Crystal  Symmetry  System  Method  Remark  Result
Ge(100)-2×1 saturated with one SH and one H per dimer (SH groups aligned on one side of the row)  -  band of the S-H stretch of weakly hydrogen-bonded SH bonded to Ge (the lower in wavenumber of 2 such; one mode per cell) at the reacting site after the step S-H* + Hf(NMe2)4 → S-Hf(NMe2)3* + HNMe2, A_cell = 1.3 nm²  DFT (PBEsol)  the product may have lower forms  avg. bond length (stretching bonds) 1.383 Å
zinc-blende gallium(III) phosphide  -  O_P-O_P associate, charge +2, C2v symmetry, local vibrational mode: the 6th highest of 6 found about its light atoms, shared by the defect's O and O, in a phonon gap  DFT (r2SCAN)  -  mode kinetic energy fraction on the second of the defect's two O atoms 0.29; proportion of the vibrational mode's kinetic energy carried by one atom of the defect's oxygen pair 0.29; kinetic energy fraction of the mode localized on a Ga neighbor at 1.99 Å from the defect O 0.15; squared amplitude of the normalized mass-weighted eigenvector on a Ga atom 2.03 Å from the defect O, largest of 4 such values 0.03; kinetic energy fraction of the mode localized on the 2nd largest contributor of the 4 Ga neighbors at 2.03 Å from the defect O 0.03; kinetic energy fraction of the mode localised on the 3rd largest contributor of the 4 Ga neighbours at 2.03 Å from the defect O 0.03
H-terminated AlN(0001)-(2×2) with N adatoms  -  reaction Mg(C5H5)2(g) + H* → MgC5H5* + C5H6(g) (exchange with a surface group; the molecule's C atom bonds to the surface group's H atom, and the rest of the molecule stays on the surface) at a surface N adatom, lateral cell area of 1.00 nm²  RPBE//r2SCAN+rVV10  not checked against measurements; a higher saddle may lie on the way; the saddle covers only a later part of the step; the saddle covers only part of the step  activation energy of the reverse reaction starting from the adsorbed products 0.86 eV
clean InAs(110) surface  -  surface As atom (bonded to 3 In, and to Mo of the adsorbate; 0.4 Å below the adsorbate-free surface's top heavy atom) beside the adsorbed product of the step MoO2Cl2 → MoO2Cl* + Cl*, at a coverage of 0.64/nm²  HSE06 ΔSCF on r2SCAN+rVV10 geometries  its lab check passed, but had no case like this; its calibration, in a metal, may not carry over; the product may have lower forms  binding energy Eb of the arsenic 3d5/2 level with respect to the vacuum level of the surface without adsorbates (calibrated to one measured line) 46.02 eV
ruthenium(IV) oxide (RuO₂)  #136  cleavage along the (110) plane, rutile form, two oxygen-terminated surfaces, layer spacing at the cut 0.70 Å before cleavage  RPBE on rescaled r2SCAN geometries  not checked against measurements  relaxed cleavage energy (sum over both faces, 1×1 cell) 1.722 J/m²
Mo3Si  Pm-3n  Au on Si's site, rich limits set by the pure elements or spontaneous vacancies, ignoring other compounds  optB86b-vdW on r2SCAN geometries  not checked against measurements  defect formation energy of dissolved Au, Mo-rich chemical potentials, bulk Au reference 0.58 eV; defect formation energy of dissolved Au, Si-rich chemical potentials, bulk Au reference 1.81 eV
aqueous Si-Si bond oxidation reaction Si(SiH₃)F₂-SiH₃ + H₂O₂ (cluster model of silicon)  -  with 6 extra water molecules treated explicitly, 1 mol L⁻¹ etchant, oxidation via a multistep mechanism  ωB97M-V/SMD//B3LYP-D4  this method missed its lab check; the change with temperature is unreliable  ΔG‡ at 80 °C (maximum rise in G from the reactants or any prior minimum) 75.3 kJ mol⁻¹; log₁₀(k_TST/s⁻¹) per bond (80 °C, [etchant] = 1 M) 1.7
iridium monosilicide (IrSi)  #62  Clᵢ, another low-energy configuration, Cl with 2 Si and 3 Ir neighbors and 0.74 Å from the closest Si site of the perfect crystal, host Si pushed off-site  RPBE on rescaled r2SCAN geometries  not checked against measurements; the small cell strains the interstitial, raising its energy  energy above the r2SCAN most stable configuration, Cl neighboured by 1 Si and 3 Ir with host Si shifted from its lattice positions, ZPE not included 0.01 eV
bare Au(111)  -  ordered monolayer of the phosphonic acid C12H24F3O3P (R-PO(OH)2 → RPO3H* + ½ H2, R = 12,12,12-trifluorododecyl), 3.43 molecules per nm², 1 per cell  rev-vdW-DF2  this kind of calculation missed its lab check; such tilts were far too large; without the herringbone reconstruction  tilt angle of the tails relative to the surface normal 52 °
product complex for the gas-phase ligand-exchange reaction Sn(CH₃)₄ + BH₃ → SnH(CH₃)₃ + BH₂CH₃  -  spin multiplicity 1  ωB97X-D3(BJ)  -  entropy minus the summed entropies of the isolated reactants, all at 1 bar and 298 K -124.6 J/(mol K); length of the additional Sn-B bond between the two reactants 2.50 Å; MBO(Sn–B) for the additional bond between reactants 1 and 2 0.29; length of the additional Sn-H bond between the two reactants 2.26 Å; MBO(Sn–H) for the additional bond between reactants 1 and 2 0.17; q_Hirshfeld (first reactant fragment) 0.22 e
single Cl atom on a freestanding h-BN monolayer with one N vacancy  -  the relaxed defect's faces differ, one named the top side  HSE06-D3(BJ) on r2SCAN+rVV10 geometries  r2SCAN+rVV10 missed the one such barrier measured; partly strain, at r2SCAN+rVV10's lattice constant  transition-state energy for permeation relative to the free atom 0.61 eV; energy of the penetration transition state referenced to ½ Cl₂ 1.93 eV; energy relative to an adatom on the pristine sheet, at the transition state for passing through 1.11 eV
a rearranged form of bare monoclinic ZrO2(001), after replacing 0.9 O per nm² by 2 Br each  -  1.07 nm² cell  r2SCAN+rVV10  from a provisional projection  ⟨ICOHP⟩ of intact Zr–O back bonds, before modification, surface Zr sites taking up 1 added Br -4.67 eV; mean ICOHP of the intact Zr–O back bonds after modification, for surface Zr bonded to 1 added Br -4.85 eV